Calculated properties

[harmonic transition-state theory on rev-vdW-DF2] the reaction WOF4* → WOF3* + F* on Si-terminated tetragonal WSi2(112) precovered with 7.2 H per nm², 1.24 nm² cell (remark: this method missed its lab check on clean surfaces' barriers; the barrier may be too high, as the path starts above the reactants' lowest state; the layer rearranges into a higher form than its reference, and a lower one may exist; any barrier to entering the layer is left out; may be too fast, as any rise to the separated fragments isn't counted): log10 of the probability of reaction per impinging gas molecule at 300 °C, provided the layer does not block it = -5.8
[harmonic transition-state theory on optB88-vdW//rev-vdW-DF2] reaction Ru(PhEt)(chd)* → Ru(cyclo[C(CH2CH2)CHCHCHCHCH])(chd)* + H* on Ru(10-15) precovered with 1.2 PhEt per nm², 1.69 nm² cell, PhEt: ethylbenzene, chd: 1,3-cyclohexadiene (remark: the same calculation in rev-vdW-DF2 missed its lab check on clean surfaces' barriers; may be too fast, as any rise to the separated fragments isn't counted): log10 of the probability of reaction per impinging gas molecule at 300 °C, provided the layer does not block it = 0.0
[harmonic transition-state theory on rev-vdW-DF2] Ir(hfac)(CO)2* → Ir(CF3C(O)CC(CF3)O)(CO)2* + H* on Ir(111) with 11.2 Al atoms nm⁻² preadsorbed, 1.61 nm² cell, hfac: hexafluoroacetylacetonate (remark: this method missed its lab check on clean surfaces' barriers; the surface itself rearranges; the layer rearranges into a higher form than its reference, and a lower one may exist; the search may have missed a lower arrangement of the layer; only an estimate, as no saddle converged; may be too fast, as any rise to the separated fragments isn't counted; further bonds break past the saddle): log10 of the reactive uptake coefficient per gas-surface collision at T = 300 °C = 0.0
[harmonic transition-state theory on RPBE//rev-vdW-DF2] reaction Rh(acac)(CO)2* → Rh(CH3C(O)CHC(CH2)O)(CO)2* + H* on Rh(211) precovered with 1.7 acac per nm², 1.78 nm² cell, acac: acetylacetonate (remark: any barrier to entering the layer is left out; may be too fast, as any rise to the separated fragments isn't counted): log10 of the probability of reaction per impinging gas molecule at 300 °C, provided the layer does not block it = -17.1
[harmonic transition-state theory on optB88-vdW//rev-vdW-DF2] reaction MoH2(EtCp)2* → MoH2(cyclo[C(CHCH3)CHCHCHCH])(EtCp)* + H* on Mo(110) precovered with 1.7 (EtCp) per nm², 1.75 nm² cell (remark: the same calculation in rev-vdW-DF2 missed its lab check on clean surfaces' barriers; may be too fast, as any rise to the separated fragments isn't counted): log10 of the probability of reaction per impinging gas molecule at 300 °C, provided the layer does not block it = 0.0
[harmonic transition-state theory on RPBE//rev-vdW-DF2] MoO2Cl2(ads) → MoOCl2(ads) + O(ads) on MoSi2(112) (tetragonal, Si termination, Cl precoverage 4.8 nm⁻²), 1.24 nm² cell (remark: the saddle has no imaginary mode on a rigid slab; the surface itself rearranges; the layer rearranges into a higher form than its reference, and a lower one may exist; may be too fast, as any rise to the separated fragments isn't counted): log10 of the probability of reaction per impinging gas molecule at 300 °C, provided the layer does not block it = -12.6
[harmonic transition-state theory on r²SCAN+rVV10//rev-vdW-DF2] the reaction SiH4* → SiH3* + H* on Si-terminated TaSi2(10-12) precovered with 7.9 Br per nm², 1.53 nm² cell (remark: the same calculation in rev-vdW-DF2 missed its lab check on clean surfaces' barriers; the layer has a lower arrangement that the search missed; the surface itself rearranges; the layer rearranges into a higher form than its reference, and a lower one may exist; may include a further rebuilding of the surface; getting through the layer probably has a higher barrier): log10 of the probability of reaction per impinging gas molecule at 300 °C, provided the layer does not block it = -12.1
[harmonic transition-state theory on optB88-vdW//rev-vdW-DF2] the reaction H2* → 2 H* on Al-terminated γ-TiAl(110) precovered with 7.3 I per nm², 1.37 nm² cell (remark: the same calculation in rev-vdW-DF2 missed its lab check on clean surfaces' barriers; the surface itself rearranges; counts from the reactant's rearranged layer; the search may have missed a lower arrangement of the layer; may include a further rebuilding of the surface; the saddle is mainly another motion than the bond's breaking): log10 of the probability of reaction per impinging gas molecule at 300 °C, provided the layer does not block it = -9.0
[harmonic transition-state theory on r²SCAN+rVV10//rev-vdW-DF2] SiH3Cl* dissociation to SiH3* and Cl* on the Ni/Si-terminated NiSi(111) surface at a preadsorbed CO coverage of 8.6 nm⁻², 1.16 nm² cell (remark: the same calculation in rev-vdW-DF2 missed its lab check on clean surfaces' barriers; the barrier may be too high, as the path starts above the reactants' lowest state; the surface itself rearranges; the layer rearranges into a higher form than its reference, and a lower one may exist): log10 of the probability of reaction per impinging gas molecule at 300 °C, provided the layer does not block it = -20.6